- rock-salt scandium monosulfide [Fm-3m], external pressure of 4 GPa: DFT-PBEsol electronic MFP λe (T = 300 K) 3.869 nm